Simulation summary

Calculations on Ti₄MnRh₃ (P4/mmm) with GGA-PBEsol (remark: doubtful: the cells may differ in a second way, such as a distortion that only some of them made, so their differences needn't come from the stated change) yield an electronic DOS in a window of about ±0.4 eV centered on the Fermi energy of 0.849 states/eV per atom.

With r2SCAN+D3(BJ), we obtain for a Fe-for-vanadium substitution (Fe_V) (next to 6 Se) in Mo₂V₂S₃Se₅ (P3m1) (1 of 6 replaced) (remark: doubtful) an electronic DOS in a window of about ±0.4 eV centered on the Fermi energy of 0.197 states/eV per atom, a spin polarization near EF of -32.89 %, a cell spin magnetic moment of 2.991 Bohr magnetons and a largest single-site spin moment (m_max) of 1.912 Bohr magnetons.

Calculations on a neutral Cr-on-W antisite defect (Cr_W) in WCr₂ (Fd-3m) (supercell of 24 atoms) with optPBE-vdW yield an electronic DOS in a window of about ±0.4 eV centered on the Fermi energy of 1.300 states/eV per atom, a spin polarization near EF of 1.26 %, a cell spin magnetic moment of 3.175 Bohr magnetons and a largest single-site spin moment (m_max) of 2.079 Bohr magnetons.

Calculations on a Ga-for-Cu substitution (Ga_Cu) in infinite-layer CaCuO₂ (1 of 8 replaced) with rev-vdW-DF2+U yield an electronic DOS in a window of about ±0.4 eV centered on the Fermi energy of 0.146 states/eV per atom.